Co replacing Si at the commensurate interface of B20 CoSi(001) with O-terminated α-quartz SiO2(0001), antisite substitution for Si at a distance of 1.2 Å from the interface plane, one antisite per 1.54 nm², 8:7 surface-cell coincidence, 0° rotation, strain on SiO2 2.9% and 1.8% by r²SCAN (remark: not checked against measurements; an idealized interface, with no sites tried inside the SiO2; the partner has distorted; the host has moments that may be an artifact; the interface was relaxed in a higher electronic state) => segregation energy relative to a substitutional site in bulk CoSi (negative = favorable segregation) -0.95 eV
Co substituting for Si at the coincidence interface of B20 CoSi(001) with TiN(001), substituting on the most open Si site, one antisite atom per 0.77 nm², matched at 4:9 surface cells, rotated by 0°, TiN strained by -2.4% and -2.4% by r²SCAN (remark: not checked against measurements; an idealized interface, with no sites tried inside the TiN; the host has moments that may be an artifact; the interface was relaxed in a higher electronic state) => segregation energy relative to a substitutional site in bulk CoSi (negative = favorable segregation) -0.49 eV